First-principles data

We ran r2SCAN+rVV10 on S₃Se₅VW₃ (space group R3m, no. 160) and found that its volume is 19.4 Å³/atom.